[r2SCAN+rVV10] HgSn2As2(0001) slab [P-3m1, #164]: electron work function = 4.26 eV
[DFT-r2SCAN] FeIr3(110) slab [I4/mmm, #139]: electron work function = 4.69 eV
[DFT-r2SCAN] hexagonal-diamond Ge [P63/mmc], (10-10) surface: electron work function = 4.58 eV [lab value: Ge (diamond, Fd-3m): work function 5 eV]
[DFT-r2SCAN] ZrNb3Fe8(100) slab [I-42d, #122]: electron work function = 3.94 eV
[DFT-r2SCAN] ScMnNi4(100) slab [F-43m, #216]: electron work function = 4.37 eV
[DFT-r2SCAN] Tb2CdGe2(301) slab [P4/mbm, #127]: electron work function = 3.63 eV
[DFT-r2SCAN] NaCl-type VH(211) slab: electron work function = 3.91 eV
[DFT-r2SCAN] Co2B(112) slab [I4/mcm, #140]: electron work function = 4.46 eV
[r2SCAN+rVV10] HgPd3Te4(0001) slab [P-3m1, #164]: electron work function = 4.85 eV
[DFT-r2SCAN] Cu2NbSbO6(111) slab [C2/m, #12]: electron work function = 5.68 eV
[DFT-r2SCAN] BiIr2O6(0001) slab [P-31m, #162]: electron work function = 4.39 eV
[DFT-r2SCAN] Ti2(CN2)3 [R-3c], (10-11) surface: electron work function = 4.44 eV